Simulation summary

When Li2CdGeO4 (space group Pmn2_1) is calculated with r²SCAN+rVV10, the crystallographic density D_x is 4.75 g/cm^3, the formation energy with respect to competing phases is 4 meV/atom and the E_coh per atom is 4.45 eV atom⁻¹.